{"compound": "crystalline InGaZnO₄ (R3m) at a substitutional Ti doping level of 1.4×10²¹/cm³ (Zn-site fraction 11.1%)", "system": "crystal with separate Ga and Zn layers, neutral dopants in a periodic supercell, undoped r2SCAN lattice parameters, without SOC", "method": "DFT (r2SCAN)", "remark": "not checked against measurements; dopant states pin the Fermi level, so the carrier count is an estimate", "band velocity relative to the undoped band's (corrected for the array's band folding, conduction band, at the level that one electron per dopant would reach)": 0.93, "spectral weight kept by the unfolded band (conduction band, at the level that one electron per dopant would reach) [%]": 85, "share of the band on Ti (conduction band, at the level that one electron per dopant would reach) [%]": 7.8, "share of the band on the replaced atom before doping (conduction band, at the level that one electron per dopant would reach) [%]": 0.8}
{"compound": "1.0×10²¹ cm⁻³ P-doped SiC (polytype 4H, P63mc, C-site dopant fraction 2.08%)", "system": "dopants: neutral and periodic, site: hexagonal, neighbors: 4 Si, lattice: undoped r2SCAN, site symmetry: 3m, SOC: off", "method": "LAK on r²SCAN geometries", "remark": "not checked against measurements; another form is close in energy, and other methods may prefer it", "band velocity relative to the undoped band's (corrected for the array's band folding, at the Fermi surface)": 0.97, "spectral weight kept by the unfolded band (at the Fermi surface) [%]": 96, "share of the band on P (at the Fermi surface) [%]": 2.9, "share of the band on the replaced atom before doping (at the Fermi surface) [%]": 0.4}
{"compound": "B-doped SiGe (F-43m, 3.7×10²⁰ cm⁻³, 1.56% of Si sites substituted)", "system": "ordered alloy, periodically repeated neutral dopants, lattice constants fixed at the undoped r2SCAN values, no SOC", "method": "LAK on r²SCAN geometries", "remark": "not checked against measurements", "band velocity relative to the undoped band's (corrected for the array's band folding, at the Fermi surface)": 1, "spectral weight kept by the unfolded band (at the Fermi surface) [%]": 99, "share of the band on B (at the Fermi surface) [%]": 1.1, "share of the band on the replaced atom before doping (at the Fermi surface) [%]": 0.6}
{"compound": "InAs (F-43m) with Cd on 3.7% of the In sites (6.6×10²⁰ cm⁻³)", "system": "periodic array of neutral dopants, at the undoped r2SCAN+rVV10 lattice, no spin-orbit coupling", "method": "LAK on r²SCAN geometries", "remark": "not checked against measurements", "band velocity relative to the undoped band's (corrected for the array's band folding, at the Fermi surface)": 0.98, "spectral weight kept by the unfolded band (at the Fermi surface) [%]": 93, "share of the band on Cd (at the Fermi surface) [%]": 3.3, "share of the band on the replaced atom before doping (at the Fermi surface) [%]": 1.0}
{"compound": "tetragonal SnO₂ (P42/mnm) with 6.25% of the Sn atoms replaced by As (1.7×10²¹ cm⁻³)", "system": "neutral dopants arranged periodically, fixed undoped r2SCAN cell, without spin-orbit interaction", "method": "LAK on r²SCAN geometries", "remark": "not checked against measurements; the mass is rough, as the band is strongly mixed", "band velocity relative to the undoped band's (corrected for the array's band folding, at the Fermi surface)": 0.96}
{"compound": "Be-doped InP (F-43m, 6.1×10²⁰ cm⁻³, 3.12% of In sites substituted)", "system": "ordered neutral dopants, r2SCAN+rVV10 lattice parameters of the pristine host, spin-orbit coupling neglected", "method": "TASK on r²SCAN geometries", "remark": "not checked against measurements", "band velocity relative to the undoped band's (corrected for the array's band folding, at the Fermi surface)": 0.97, "spectral weight kept by the unfolded band (at the Fermi surface) [%]": 98, "share of the band on Be (at the Fermi surface) [%]": 0.4, "share of the band on the replaced atom before doping (at the Fermi surface) [%]": 0.8}
{"compound": "crystalline InGaZnO₄ (R3m) at a substitutional Ge doping level of 3.1×10²¹/cm³ (In-site fraction 25%)", "system": "crystal with separate Ga and Zn layers, neutral dopants in a periodic supercell, undoped r2SCAN lattice parameters, without SOC", "method": "TASK on r²SCAN geometries", "remark": "not checked against measurements", "band velocity relative to the undoped band's (corrected for the array's band folding, at the Fermi surface)": 0.99, "spectral weight kept by the unfolded band (at the Fermi surface) [%]": 88, "share of the band on Ge (at the Fermi surface) [%]": 9.8, "share of the band on the replaced atom before doping (at the Fermi surface) [%]": 5.8}
{"compound": "Zn-site-doped ZnO (P63mc, [Lu]/([Lu]+[Zn]) = 6.25%, N_Lu = 2.6×10²¹ cm⁻³)", "system": "neutral dopants arranged periodically, fixed undoped r2SCAN cell, without spin-orbit interaction", "method": "DFT (r2SCAN)", "remark": "not checked against measurements", "band velocity relative to the undoped band's (corrected for the array's band folding, at the Fermi surface)": 1, "spectral weight kept by the unfolded band (at the Fermi surface) [%]": 97, "share of the band on Lu (at the Fermi surface) [%]": 2.9, "share of the band on the replaced atom before doping (at the Fermi surface) [%]": 2.6}